r²SCAN run on YFe2GeP [I4mm], (100) surface, 5.8 Å film (remark: doubtful) finished: E_vac − EF = 3.94 eV
GGA-PBEsol run on Ga2AlN3 [C2221], (110) surface, 4.2 Å film (remark: doubtful) finished: E_vac − EF = 5.62 eV
LDA run on Cu3Al4 intermetallic [R-3m], (11-20) facet, 7.0 Å film finished: E_vac − EF = 4.53 eV
GGA-PBEsol run on Zr2Co2Sn intermetallic [Cmmm], (1 1 0) facet, 14.9 Å film finished: E_vac − EF = 3.59 eV
GGA-PBEsol run on Mo2CSi [P-6m2], (11-20) facet, 5.9 Å film finished: E_vac − EF = 4.07 eV
WC run on barium yttrium platinum phosphide BaYPt2P2 [P-3m1], (11-20) facet, 10.3 Å film finished: E_vac − EF = 3.17 eV
r²SCAN run on Co6Al5Ge [Cmmm], (010) surface, 12.0 Å film (remark: doubtful) finished: E_vac − EF = 4.82 eV
r2SCAN+SOC run on WTaCN [P-6m2], (11-20) facet, 4.4 Å film finished: E_vac − EF = 4.37 eV
HISS run on LuCo2Ge2 [I4/mmm], (100) surface, 7.7 Å film finished: E_vac − EF = 4.23 eV
MGGAC run on Ti2Ta2NbRu5 intermetallic [P4/mmm], (1 1 0) facet, 8.6 Å film finished: E_vac − EF = 4.74 eV
r²SCAN run on FeCo3Pd2 [P3m1], (11-20) surface, 3.9 Å film finished: E_vac − EF = 4.58 eV
HSE run on FeCo2Pt intermetallic [I-4m2], (1 0 0) facet, 3.6 Å film finished: E_vac − EF = 4.29 eV
GGA-PBEsol run on Fe2CoPt3 intermetallic [Cmmm], (0 1 0) facet, 5.7 Å film finished: E_vac − EF = 5.11 eV
HSE12 run on scandium tungsten carbide Sc2W2C3 [C2/m], (0 0 1) facet, 10.3 Å film finished: E_vac − EF = 4.44 eV
rev-vdW-DF2 run on cesium tantalum bromide Cs2TaBr6 [Fm-3m], (1 1 0) facet, 7.5 Å film finished: E_vac − EF = 3.92 eV
r2SCAN+SOC run on zirconium copper silicide ZrCu2Si2 [I4/mmm], (1 0 0) facet, 11.2 Å film finished: E_vac − EF = 4.70 eV
r²SCAN run on Mg5Cu intermetallic, film with its surfaces parallel to the (10-10) planes, about 9 Å thick ({11-20} on the underlying hexagonal axes) finished: E_vac − EF = 3.53 eV
TM run on TiPd2Sn intermetallic [I4/mmm], (1 0 0) facet, 4.3 Å film finished: E_vac − EF = 4.37 eV
HSEsol run on Sc3Zr [P4/mmm], (110) surface, 6.8 Å film finished: E_vac − EF = 2.96 eV
GGA-PBEsol run on TaTi2O6 [P-31m], (11-20) surface, 5.0 Å film finished: E_vac − EF = 4.32 eV
r²SCAN run on Cu2Al intermetallic, film with its surfaces parallel to the (001) planes, about 8 Å thick ({0001} on the underlying hexagonal axes), with Sn for the outermost Al finished: E_vac − EF = 4.27 eV
r²SCAN run on Fe2Pd8Au intermetallic [C2/m], (1 0 0) facet, 13.2 Å film finished: E_vac − EF = 4.50 eV
HSE run on CmAs, (001) film, about 12 Å thick finished: E_vac − EF = 3.90 eV
HSE run on vanadium tungsten silicide VW4Si3 [I4/mcm], (1 0 1) facet, 10.7 Å film finished: E_vac − EF = 4.50 eV